First-principles data

Compound  Symmetry  Case  Functional  Volume [Å³/atom]
Ni2PtCuAl2  P-4m2  at 20 GPa  LDA  13.1
Mg2TiSiO6  R3  -  PET-OMat-S (machine-learned potential)  9.6
Ba2Si3Ge  Imm2  -1.5% uniaxial strain along [010]  GGA-PBEsol  25.3
In$_2$Ni$_3$PBr  #160  +1% (0001) biaxial strain  PET-OMat-S (machine-learned potential)  17.4